Simulation summary

crystal & space group & system & functional & remark & result \\
\hline
amorphous Ga-Zn mixed oxide with a molar Ga-to-Zn ratio of 5:1 & - & Ga atom (with a share of the trapped electrons; neighbours O at 1.86, 1.88 and 1.90 Å; nearest metal Ga at 2.40 Å; 2.78 Å from the defect) at interstitial H (charge -1; as a hydroxyl; nearest metals Ga at 2.5 Å, Ga at 2.8 Å, Ga at 2.8 Å, Ga at 2.8 Å and Zn at 3.2 Å) & LAK ΔSCF on r2SCAN geometries & not checked against measurements; a learned potential made the glass; metals trap two of the electrons; without the cell's charged background, about 0.2 eV higher per unit of positive charge & core-electron binding energy shift ΔCEBE of Ga 2p from the Ga mean in the defect-free film -0.73 eV \\
amorphous Ga-Zn mixed oxide with a molar Ga-to-Zn ratio of 2:1 & - & Ga atom (with a share of the trapped electrons; neighbours O at 1.90, 1.90, 2.23 and 2.30 Å; nearest metal Ga at 2.62 Å; 1.48 Å from the defect) at an O vacancy (charge 0; the missing O was bonded to 2 Ga and 1 Zn; nearest metals Ga at 1.5 Å, Ga at 1.5 Å, Zn at 2.3 Å, Ga at 2.9 Å and Ga at 3.3 Å) & HSE06 ΔSCF on r2SCAN geometries & not checked against measurements; a learned potential made the glass & core-electron binding energy shift ΔCEBE of Ga 2p from the Ga mean in the defect-free film 0.08 eV \\
amorphous In-Ga-Zn oxide (In:Ga:Zn = 1:3:6) & - & metal with a share of the trapped electrons at an O vacancy (charge 0) & r2SCAN ΔSCF & not checked against measurements; a learned potential made the glass; some sites may ionize in a larger cell; some sites include a lasting rearrangement of the glass & Ga 2p core-level shift (CLS) averaged over 31 Ga sites and referenced to the mean Ga binding energy in the defect-free film -0.33 eV; min. ΔBE(Ga 2p) (31 Ga sites, vs. mean Ga BE of the defect-free film) -0.91 eV; E$_{b}$(Ga 2p, highest of 31 Ga sites) − E$_{b}$(Ga 2p, defect-free film mean) 0.69 eV; 1σ spread of the Ga 2p core-level binding-energy shift over 31 sites where that atom is Ga 0.34 eV; Zn 2p core-level shift (CLS) averaged over 24 Zn sites and referenced to the mean Zn binding energy in the defect-free film 0.07 eV; min. ΔBE(Zn 2p) (24 Zn sites, vs. mean Zn BE of the defect-free film) -0.51 eV \\
amorphous Ga$_{2}$O$_{3}$ & - & Ga atom (with a share of the trapped electrons; neighbours O at 1.88, 1.92 and 2.06 Å; nearest metal Ga at 2.54 Å; 1.38 Å from the defect) at an O vacancy holding one H (charge -1; as H on metal; the missing O was bonded to 3 Ga; nearest metals Ga at 1.4 Å, Ga at 1.5 Å, Ga at 2.6 Å, Ga at 2.8 Å and Ga at 3.4 Å) & HSE06 ΔSCF on r2SCAN geometries & not checked against measurements; a learned potential made the glass; the structure isn't a minimum in HSE06; metals trap two of the electrons; without the cell's charged background, about 0.2 eV higher per unit of positive charge & core-electron binding energy shift ΔCEBE of Ga 2p from the Ga mean in the defect-free film -0.38 eV \\
amorphous In-Ga oxide (In:Ga = 1:5) & - & Ga atom (neighbours O at 1.82, 1.86 and 2.01 Å; H at 1.52 Å; nearest metal Ga at 2.97 Å; 1.52 Å from the defect) at interstitial H (charge -1; as H on metal; nearest metals Ga at 1.5 Å, Ga at 2.2 Å, Ga at 2.6 Å, Ga at 3.2 Å and Ga at 3.3 Å) & HSE06 ΔSCF on r2SCAN geometries & not checked against measurements; a learned potential made the glass; usually not the lowest form at this charge; without the cell's charged background, about 0.2 eV higher per unit of positive charge & core-electron binding energy shift ΔCEBE of Ga 2p from the Ga mean in the defect-free film -0.60 eV \\
amorphous In-Ga mixed oxide with a molar In-to-Ga ratio of 1:1 & - & Ga atom (neighbours O at 1.83, 1.85 and 1.89 Å; H at 1.65 Å; nearest metal Ga at 3.19 Å; 1.64 Å from the defect) at an O vacancy holding one H (charge +1; as H on metal; the missing O was bonded to 1 In and 2 Ga; nearest metals Ga at 1.6 Å, In at 2.2 Å, Ga at 2.8 Å, In at 3.4 Å and Ga at 3.6 Å) & LAK ΔSCF on r2SCAN geometries & not checked against measurements; a learned potential made the glass; includes a lasting rearrangement of the glass; without the cell's charged background, about 0.2 eV higher per unit of positive charge & core-electron binding energy shift ΔCEBE of Ga 2p from the Ga mean in the defect-free film 0.53 eV \\
monoclinic ZrO$_{2}$ & P2$_{1}$/c, no. 14 & substitutional gallium impurity at the zirconium site adjacent to a substitutional niobium impurity at the zirconium site, charge 0, atom: Ga with 6 O at 1.92 to 2.21 Å, part of the defect & HSE06 ΔSCF on r2SCAN geometries & such values missed their lab check, which had only other elements & Ga 2p core-level binding energy shift relative to substitutional Ga on the Zr site in charge state -1 0.13 eV \\
amorphous In-Ga oxide (In:Ga = 3:1) & - & Ga atom (neighbours O at 1.89, 1.89, 1.91 and 1.99 Å; H at 1.86 Å; nearest metal In at 3.10 Å; 1.86 Å from the defect) at an O vacancy holding two H (charge +2; as one H on metal and a hydroxyl; the missing O was bonded to 3 In and 1 Ga; nearest metals Ga at 2.0 Å, In at 2.1 Å, In at 2.2 Å, In at 2.4 Å and In at 3.6 Å) & HSE06 ΔSCF on r2SCAN geometries & not checked against measurements; a learned potential made the glass; without the cell's charged background, about 0.2 eV higher per unit of positive charge & core-electron binding energy shift ΔCEBE of Ga 2p from the Ga mean in the defect-free film 0.30 eV \\
amorphous oxide with a metal composition of In:Ga:Zn = 2:1:3 & - & Ga atom (neighbours O at 1.85, 1.86 and 1.90 Å; H at 1.57 Å; nearest metal Zn at 3.03 Å; 1.57 Å from the defect) at an O vacancy holding one H (charge +1; as H on metal; the missing O was bonded to 1 Ga and 2 Zn; nearest metals Ga at 1.8 Å, Zn at 1.9 Å, Zn at 2.1 Å, Zn at 2.9 Å and Ga at 3.3 Å) & r2SCAN ΔSCF & not checked against measurements; a learned potential made the glass; without the cell's charged background, about 0.2 eV higher per unit of positive charge & core-electron binding energy shift ΔCEBE of Ga 2p from the Ga mean in the defect-free film 0.28 eV \\
alpha-Al$_{2}$O$_{3}$ & R$\bar{3}$c, no. 167 & substitutional gallium impurity at the aluminum site adjacent to a substitutional lanthanum impurity at the aluminum site, charge -2, atom: Ga with 6 O at 2.06 to 2.51 Å, part of the defect & r2SCAN ΔSCF & such values missed their lab check, which had only other elements & Ga 2p core-level binding energy shift relative to substitutional Ga on the Al site in charge state 0 -2.91 eV; Ga 2p initial-state CLS vs. Ga_Al (q = 0) -2.48 eV; Ga 2p XPS shift due to final-state effects (referenced to gallium substituting for aluminum in the 0 charge state) -0.43 eV \\
zinc-blende GaP & F-43m & Mg on Ga's site next to a vacancy of P, charge 0, atom: Ga with 3 P at 2.38 to 2.41 Å, 2.1 Å from the defect & HSE06 ΔSCF on r2SCAN geometries & such values missed their lab check, which had only other elements; one k-point can split like atoms by about 0.3 eV & ΔE$_{B}$(Ga 2p) relative to the perfect crystal -0.03 eV \\
a-InGaZnO$_{4}$ (cooling rate 270 K/ps) & - & Ga atom (neighbours O at 1.88, 1.88, 1.94, 1.96 and 2.10 Å; nearest metal Zn at 2.73 Å; 2.7 Å from the defect) at interstitial H (charge +1; as a hydroxyl; nearest metals Zn at 2.3 Å, Zn at 2.5 Å, Ga at 2.7 Å, Ga at 3.0 Å and In at 3.0 Å) & HSE06 ΔSCF on r2SCAN geometries & not checked against measurements; a learned potential made the glass; without the cell's charged background, about 0.2 eV higher per unit of positive charge & core-electron binding energy shift ΔCEBE of Ga 2p from the Ga mean in the defect-free film 0.49 eV \\
amorphous HfO$_{2}$ on an amorphous InGaZn$_{4}$O$_{7}$ substrate & - & Ga atom (bonded to 3 O at 1.85 to 1.88 Å and 1 N at 1.96 Å; bonded to the added N; 0.3 Å into the amorphous InGaZn4O7 from the interface) at an O vacancy with added N (charge +2; spin moment 1 μB; 0.6 Å into the amorphous HfO2 from the interface) in a stack & HSE06 ΔSCF & atoms' shifts narrowly missed their lab check; one small model of the interface; the mean of any spin-split line; includes a wider rearrangement of the stack & XPS binding-energy shift of Ga 2p from the same atom's defect-free value 0.30 eV \\
pseudomorphic Al0.25Ga0.75N on GaN(0001) & - & Ga atom (bonded to 3 N at 1.97 to 2.10 Å and 1 Ga at 2.67 Å; 1.8 Å from the defect's centre; 6.4 Å into the GaN from the interface at the Ga face (0001) of GaN) at an N vacancy (charge -1; 6.2 Å into the GaN from the interface at the N face (000-1) of GaN) in a stack & PBEsol ΔSCF on HSE06 geometries & atoms' shifts narrowly missed their lab check; one small model of the interface; the alloy is an ordered stand-in & ΔE$_{B}$(Ga 2p) with respect to the mean E$_{B}$ inside the GaN without the defect -0.78 eV; Ga 2p initial-state shift with respect to the average binding energy in the interior of the GaN without the defect -0.25 eV; Ga 2p final-state shift vs. the average peak position in the interior of the pristine GaN -0.53 eV \\
amorphous SiO$_{2}$ on an amorphous InGaZnO$_{4}$ substrate & - & Ga atom (bonded to 4 O at 1.81 to 2.00 Å; 2.6 Å from the defect's centre; 4.6 Å into the amorphous InGaZnO4 from the interface) at a Ga vacancy with added 2 H (charge +1; 2.1 Å into the amorphous InGaZnO4 from the interface) in a stack & PBEsol ΔSCF on HSE06 geometries & atoms' shifts narrowly missed their lab check; one small model of the interface; includes a wider rearrangement of the stack; an unsure alignment; atoms move off their sites & XPS binding-energy shift of Ga 2p from the same atom's defect-free value 0.81 eV; Ga 2p binding-energy shift excluding final-state screening, vs. the same atom with no defect 0.88 eV; final-state component of the Ga 2p CLS vs. the same atom in the defect-free cell -0.07 eV \\
amorphous oxide with a metal composition of In:Ga:Zn = 1:3:2 & - & Ga atom (neighbours O at 1.81, 1.89, 1.89, 1.92 and 2.35 Å; nearest metal Zn at 2.76 Å), no defects, quench #6 & r2SCAN ΔSCF & not checked against measurements; a learned potential made the glass & core-electron binding energy shift ΔCEBE of Ga 2p from the Ga mean in the defect-free film -0.32 eV \\